Q: What does TASK give for a Ge vacancy near the interface of SiO2 on Ge(001) (4.9 Å into the Ge from interface 1, at a site bonded to 4 Ge) (remark: one site in one model; shallow levels aren't counted)?
A: The thermodynamically stable charge state with the Fermi level at the Ge valence band maximum is -1 e and the stable defect charge at the n-type limit of the Ge gap (E_F = E_CBM) is -3 e.

Q: What does DFT (r2SCAN) give for a Ge vacancy near the interface of pseudomorphic Ge on Si(001) (8.0 Å into the Ge from interface 1, at a site bonded to 4 Ge) (remark: one site in one model; shallow levels aren't counted)?
A: The thermodynamically stable charge state with the Fermi level at the Ge valence band maximum is -1 e and the stable defect charge at the n-type limit of the Ge gap (E_F = E_CBM) is -2 e.